amorphous SiO2 with 4.1 F per nm², C atom (bonded to 3 H and N; one of 3 alike) of intact adsorbed NMe3, coverage 0.69 per nm²
functional: PBEsol ΔSCF on r²SCAN+rVV10 geometries
remark: not checked against measurements; one small patch, and a learned potential made the glass; the surface is metastable, as it has a lower form
core-level C 1s binding-energy shift (relative to C bonded to 3 H and N in gaseous NMe3): 0.96 eV